Calculations on cadmium substituting for selenium (CdSe) (site 2 of 2) in 2H epsilon-GaSe (on 1 of 16 sublattice sites) with DFT-r2SCAN (remark: doubtful: it includes the strain energy of another functional's geometry) yield a ΔE$_{sub}$ of 3.2 eV.
Calculations on a neutral platinum vacancy (VPt) (site 1 of 5) in Pt$_{5}$Co in No. 38 (36 atoms per supercell) with DFT-PBEsol yield a density of electronic states g(E) within roughly 0.4 eV on either side of the Fermi level of 1.379 states/eV per atom, an electron spin polarization in an energy window around E$_{F}$ of -32.17 %, a total magnetic moment per cell of 21.92 μB and a max. atomic spin moment m$_{s}$ of 2.169 μB.
Calculations on Al$_{2}$GaCu$_{8}$(100) surface in No. 2 (d$_{slab}$ = 7.1 Å) with DFT-r2SCAN yield an average nearest-neighbour interatomic distance of 2.454 Å, a slab thickness d between the centres of the outermost atoms of 6.339 Å and a minimum interatomic distance of 2.374 Å.
Calculations on SnRh$_{3}$(10$\bar{1}$0) surface in No. 194 (d$_{slab}$ = 4.8 Å) with DFT-PBEsol yield an E$_{surf}$ of 1.7 J/m².
Calculations on a neutral Rh-on-Pd antisite in RhPdCuAl in F-43m (32-atom cell, from the pure elements) with DFT-HSE06 (remark: doubtful: it includes the strain energy of another functional's geometry) yield a formation energy E$_{f}$ of 0.4 eV.
With r²SCAN+rVV10, we obtain for AuNi$_{2}$MgN in No. 123 an enthalpy of formation of -0.3 eV/atom.
With DFT-PBEsol, we obtain for Sn$_{4}$AuCo(101) surface in No. 123 (d$_{slab}$ = 3.7 Å) an E$_{surf}$ of 0.7 J/m².
With TM, we obtain for Al$_{6}$NiTa in No. 5 a density of electronic states g(E) within roughly 0.4 eV on either side of the Fermi level of 0.343 states/eV per atom.
With DFT-HSE06, we obtain for CdMg$_{5}$S$_{6}$(010) surface in No. 12 (d$_{slab}$ = 16.6 Å) an electron affinity of 3.1 eV.
Calculations on aluminum substituting for germanium (AlGe) (site 2 of 2) in Ge$_{2}$Sb$_{4}$S$_{3}$Te$_{5}$ in No. 8 (on 1 of 6 sublattice sites) with rVV10 yield a ΔE$_{sub}$ of -0.4 eV.
Calculations on PtRhW(100) surface in No. 44 (d$_{slab}$ = 4.1 Å) with r²SCAN+SOC yield a vacuum work function of 4.6 eV.
Calculations on AlCo$_{2}$Ir in No. 123 with DFT-PBEsol yield a B$_{0}$ of 245 GPa.
With PET-OMat-S (machine-learned potential), we obtain for cadmium substituting for indium (CdIn) in In$_{2}$Pd$_{9}$Sb in No. 123 (on 1 of 8 sublattice sites) a ΔE$_{sub}$ of 0.8 eV.
With DFT-PBEsol, we obtain for AuCaSr$_{2}$(010) surface in No. 62 (d$_{slab}$ = 15.5 Å) an E$_{surf}$ of 0.5 J/m².
Calculations on a neutral silicon vacancy (VSi) (next to 1 Ni, 3 Si and 3 Ti) in Ni$_{2}$TiSi$_{6}$ in No. 164 (36-atom supercell, elemental reference states) with optB88-vdW (remark: doubtful: it includes the strain energy of another functional's geometry) yield a formation energy E$_{f}$ of 0.9 eV.
With mTASK, we obtain for Ga$_{2}$In$_{2}$Ca(100) surface in No. 139 (d$_{slab}$ = 6.8 Å) a vacuum work function of 3.8 eV.